In2O3 (space group No. 206), cubic bixbyite under relaxed (011)[1-11] shear by RPBE => Cauchy shear stress at 21% shear strain 9.69 GPa, Cauchy shear stress at 22% shear strain 9.74 GPa, Cauchy shear stress at 24.5% shear strain 9.49 GPa
TaAl3 (space group I4/mmm), D022 structure, in shear on (001) along [010], other stresses relaxed by r2SCAN (remark: past the first instability in r2SCAN) => Cauchy shear stress at 24.5% shear strain 19.1 GPa, Cauchy shear stress at 28% shear strain 19.7 GPa, Cauchy shear stress at 30% shear strain 19.8 GPa, Cauchy shear stress at 31.5% shear strain 19.7 GPa, Cauchy shear stress at 33.2% shear strain 19.4 GPa
GaSb (space group No. 216), sheared along [1-10] on (111), cell otherwise free to relax by RPBE => Cauchy shear stress at 21% shear strain 3.71 GPa, Cauchy shear stress at 24.5% shear strain 3.93 GPa, Cauchy shear stress at 28% shear strain 3.94 GPa, Cauchy shear stress at 31.5% shear strain 3.82 GPa
BeSe (space group No. 216), sheared along [11-2] on (111), cell otherwise free to relax by PBEsol => Cauchy shear stress at 42% shear strain 8.58 GPa, Cauchy shear stress at 45.5% shear strain 8.75 GPa, Cauchy shear stress at 49% shear strain 8.78 GPa, Cauchy shear stress at 50.7% shear strain 8.72 GPa
NbAl3 (space group I4/mmm), D022 structure, in shear on (110) along [1-11], other stresses relaxed by r2SCAN => Cauchy shear stress at 21% shear strain 16.3 GPa, Cauchy shear stress at 23.3% shear strain 16.6 GPa, Cauchy shear stress at 24.5% shear strain 16.6 GPa, Cauchy shear stress at 26.2% shear strain 16.1 GPa, Cauchy shear stress at 28% shear strain 14.5 GPa
GaAs (space group No. 216), ordered alloy with Si on 1 of 8 As sites, Ga8As7Si (F-43m), uncharged cell, pure shear stress on (111) along [11-2], other stresses zero by PBEsol => Cauchy shear stress at 21% shear strain 4.37 GPa, Cauchy shear stress at 24.5% shear strain 4.73 GPa, Cauchy shear stress at 28% shear strain 4.94 GPa, Cauchy shear stress at 29.8% shear strain 4.97 GPa, Cauchy shear stress at 31.5% shear strain 4.94 GPa, Cauchy shear stress at 35% shear strain 4.73 GPa
RuSi (space group No. 221), relaxed shear on the (110) plane in the [001] direction at a fixed hydrostatic pressure of −2 GPa, stress and strain measured from equilibrium at that pressure by RPBE => Cauchy shear stress at 1.4% shear strain 0.88 GPa, Cauchy shear stress at 3.5% shear strain 2.30 GPa, Cauchy shear stress at 7% shear strain 4.98 GPa, Cauchy shear stress at 10.5% shear strain 7.74 GPa
HfB2 (space group No. 191), AlB2 structure, sheared on the (0001) plane in the [2-1-10] direction, all other stresses zero by r2SCAN => Cauchy shear stress at 21% shear strain 41.8 GPa, Cauchy shear stress at 24.5% shear strain 43.8 GPa, Cauchy shear stress at 28% shear strain 44.3 GPa, Cauchy shear stress at 31.5% shear strain 43.6 GPa, Cauchy shear stress at 35% shear strain 41.9 GPa
Ru (space group No. 225), sheared along [100] on (001), cell otherwise free to relax by PBEsol (remark: past the first instability in r2SCAN) => Cauchy shear stress at 7% shear strain 18.2 GPa, Cauchy shear stress at 10.5% shear strain 25.9 GPa, Cauchy shear stress at 14% shear strain 32.2 GPa, Cauchy shear stress at 17.5% shear strain 36.9 GPa, Cauchy shear stress at 21% shear strain 39.3 GPa, Cauchy shear stress at 21.9% shear strain 39.4 GPa
NiSi2 (space group Fm-3m), fluorite-type structure, in shear on (001) along [110], other stresses relaxed by PBEsol => Cauchy shear stress at 1.4% shear strain 1.14 GPa, Cauchy shear stress at 3.5% shear strain 2.78 GPa, Cauchy shear stress at 7% shear strain 5.22 GPa, Cauchy shear stress at 10.5% shear strain 7.24 GPa, Cauchy shear stress at 14% shear strain 8.99 GPa, Cauchy shear stress at 17.5% shear strain 11.1 GPa
In (space group I4/mmm), body-centred tetragonal structure, in shear on (011) along [1-11], other stresses relaxed by r2SCAN (remark: in r2SCAN the structure is unstable, or nearly so, even before it's strained; so low a stress is rough, and there may be a later peak) => Cauchy shear stress at 1.4% shear strain 0.07 GPa, Cauchy shear stress at 3.5% shear strain 0.15 GPa, Cauchy shear stress at 5.2% shear strain 0.20 GPa, Cauchy shear stress at 6.1% shear strain 0.22 GPa, Cauchy shear stress at 7% shear strain 0.23 GPa, Cauchy shear stress at 7.4% shear strain 0.23 GPa
AlAs (space group No. 216), sheared along [-1-12] on (111), cell otherwise free to relax by r2SCAN => Cauchy shear stress at 1.4% shear strain 0.52 GPa, Cauchy shear stress at 3.5% shear strain 1.35 GPa, Cauchy shear stress at 7% shear strain 2.82 GPa, Cauchy shear stress at 10.5% shear strain 4.41 GPa, Cauchy shear stress at 14% shear strain 6.07 GPa, Cauchy shear stress at 17.5% shear strain 7.74 GPa
Nb (space group Im-3m), in shear on (110) along [001], other stresses relaxed by PBEsol => Cauchy shear stress at 1.4% shear strain 0.26 GPa, Cauchy shear stress at 2.4% shear strain 0.40 GPa, Cauchy shear stress at 3% shear strain 0.44 GPa, Cauchy shear stress at 3.5% shear strain 0.46 GPa, Cauchy shear stress at 7% shear strain 1.15 GPa, Cauchy shear stress at 10.5% shear strain 2.53 GPa
ScN (space group No. 225), sheared along [1-10] on (110), cell otherwise free to relax by r2SCAN (remark: past the first instability in r2SCAN) => Cauchy shear stress at 28% shear strain 23.1 GPa, Cauchy shear stress at 31.5% shear strain 22.6 GPa, Cauchy shear stress at 35% shear strain 21.9 GPa
Si3N4 (space group No. 159), α-Si3N4-type, (11-20)[0001] shear, other stresses relaxed by r2SCAN (remark: the indices depend on the axes' setting, which may be turned 180° about c from the usual one) => Cauchy shear stress at 1.4% shear strain 1.91 GPa, Cauchy shear stress at 3.5% shear strain 4.79 GPa, Cauchy shear stress at 7% shear strain 9.57 GPa, Cauchy shear stress at 10.5% shear strain 14.3 GPa, Cauchy shear stress at 14% shear strain 18.8 GPa, Cauchy shear stress at 17.5% shear strain 23.0 GPa
Co (space group P63/mmc), in shear on (11-20) along [0001], other stresses relaxed by RPBE (remark: past the first instability in PBEsol) => Cauchy shear stress at 12.2% shear strain 8.48 GPa, Cauchy shear stress at 14% shear strain 8.91 GPa, Cauchy shear stress at 15% shear strain 8.98 GPa, Cauchy shear stress at 15.8% shear strain 8.93 GPa, Cauchy shear stress at 16.6% shear strain 8.73 GPa, Cauchy shear stress at 17.5% shear strain 8.39 GPa